Calculated properties

Calculations on C3N3Nb4V2 (P3m1, trigonal) (biaxial ε∥ = +2%, (11-20) plane) with r2SCAN+rVV10+SOC yield a mean density of states in a window of roughly ±0.4 eV centred on EF of 0.507 states/eV per atom.
Calculations on the titanium cobalt lead silicide TiCo6Pb3Si3 (P3m1, trigonal) with AM05 yield a mean density of states in a window of roughly ±0.4 eV centred on EF of 1.021 states/eV per atom.
With DFT-PBEsol, we obtain for HfZrVRe3 (P63mc) a mean density of states in a window of roughly ±0.4 eV centred on EF of 0.793 states/eV per atom.
With DFT (LDA), we obtain for PbSi2 (P3m1) (on the lattice of SnSi2) a mean density of states in a window of roughly ±0.4 eV centred on EF of 0.267 states/eV per atom.
Calculations on TiMo3Ge8 (Pm) (-3% uniaxial strain along [100]) with DFT-PBE yield a mean density of states in a window of roughly ±0.4 eV centred on EF of 0.371 states/eV per atom.
Calculations on the hafnium niobium titanium oxide HfNbTi2O8 (Pm, monoclinic) with DFT-PBE (remark: doubtful) yield a mean density of states in a window of roughly ±0.4 eV centred on EF of 0.334 states/eV per atom and a spin polarisation near the Fermi level of 38.31 %.
With LDA (VWN), we obtain for FeNi2O4 (Fd-3m) (remark: doubtful) a mean density of states in a window of roughly ±0.4 eV centred on EF of 0.759 states/eV per atom.
With DFT-PBEsol, we obtain for the sodium lithium selenide Na5LiSe6 (P-62m, hexagonal) (-1.6% strain applied along the [001] axis) a mean density of states in a window of roughly ±0.4 eV centred on EF of 0.290 states/eV per atom, an elastic strain energy of 0.777 meV per atom and a uniaxial stress (tension positive) of -0.581 GPa.